Compound  System  Functional  Remark  ΔE‡ from the separately adsorbed reactants [eV]
reaction Mo((CH3)3CN)2(N(CH3)2)2* + H* → Mo((CH3)3CN)2(N(CH3)2)* + HN(CH3)2* on Mo(110) precovered with 9.1 H per nm²  surface cell area 1.75 nm²  rev-vdW-DF2  this method missed its lab check on clean surfaces' barriers; the barrier may be too low, as DFT didn't follow the whole path; DFT didn't follow the whole path  1.40
elementary step TaCl5(ads) + Si(ads) → TaCl4(ads) + SiCl(ads) on the Si-terminated (10-12) surface of TaSi2  -  rev-vdW-DF2  this method missed its lab check; the barrier may be far too high, as the path may not begin at the reactant's lowest pose  0.96
reaction Al(CH3CH(CH2)CH3)3Cl* + TiCpCl2* → Al(CH3CH(CH2)CH3)2Cl* + Ti(CH3CH(CH2)CH3)CpCl2* on Al-terminated Al3Ti(110)  -  RPBE//rev-vdW-DF2  further bonds break past the saddle  2.06
reaction Ru(chd)* + O* → Ru* + cyclo[CH(O)CH2CH2CHCHCH]* on Ru(0001)  chd: 1,3-cyclohexadiene  RPBE//rev-vdW-DF2  -  2.83
TiHF3* + H* → TiF3* + H2* on γ-TiAl(110) (Al termination)  -  rev-vdW-DF2  this method missed its lab check; the saddle is only one stage's, and another may be higher; DFT didn't follow the whole path  1.37
cyclo[C(C)CHCHCHCH]* + O* → cyclo[C(C)CCHCHCH]* + OH* on Rh(111)  -  RPBE//rev-vdW-DF2  -  1.74
surface step N2H4* + Br* → NH2NH* + HBr* on the (110) face of tungsten  -  optB88-vdW//rev-vdW-DF2  the same calculation in rev-vdW-DF2 missed its lab check; a lower path, on which other bonds change too, may exist  2.20
reaction of adsorbed N,N'-dimethylacetamidinate with adsorbed H2O to give adsorbed N,N'-dimethylacetamidine and adsorbed OH on Ir(111)  HMe-amd: N,N'-dimethylacetamidine, Me-amd: N,N'-dimethylacetamidinate  optB88-vdW//rev-vdW-DF2  the same calculation in rev-vdW-DF2 missed its lab check; the top lies below the separated reactants or products  0.41
Al(C2H5)3I* + TaI4* → Al(C2H5)2I* + Ta(C2H5)I4* on Al3Ta(110) (Al termination)  -  r2SCAN+rVV10//rev-vdW-DF2  the same calculation in rev-vdW-DF2 missed its lab check  1.50
the reaction H2* + Cl* → HCl* + H* on Si-terminated hexagonal MoSi2(10-11)  -  rev-vdW-DF2  this method missed its lab check; the surface itself rearranges  1.17